Calculated properties

## bare GaAs (110) substrate, F atom (bonded to Ga of the surface) of reacted F2 (split into F (on As) and F (on Ga)), coverage 0.74 per nm²
r2SCAN+rVV10 results
remark: other products may be lower
bond length F-Ga (to the surface): 1.77 Å
height above the adsorbate-free surface's top heavy atom: 1.1 Å